Calculated properties

| formula | case | method | remark | minimum bond distance r_min(Hf–N) [Å] | maximum bond distance r_max(Hf–N) [Å] | d_Hf-O [Å] | shortest Hf(adsorbate)–O(surface) bond length [Å] | longest adsorbate–surface Hf–O bond [Å] | vertical offset Δz from the highest non-H atom of the pre-adsorption surface [Å] |
|---|---|---|---|---|---|---|---|---|---|
| monoclinic HfO₂(-111) hydroxylated to 2.3 bridged and 2.3 terminal OH groups/nm² | Hf atom (in C6H17HfN2O; bonded to 2 N and O, and to 2 O of the surface) of the adsorbed product of the step O-Hf(NEtMe)3* + H2O → O-Hf(NEtMe)2(OH)* + HNEtMe (earlier: Hf(NEtMe)4 binds at O-H and loses NEtMe as HNEtMe), θ = 0.76 nm⁻² | r2SCAN+rVV10 | the product may have lower forms | 2.05 | 2.16 | 2.08 | 1.90 | 2.18 | 0.8 |